6R-CaGe2 in R-3m; r²SCAN; magnetization M: 0.0 μB/atom